Calculated properties

At the DD-r2SCANH level, orthorhombic Sr₃Sn₂O₇ (Cmmm) shows a calculated minimum direct energy gap of 5.164 eV.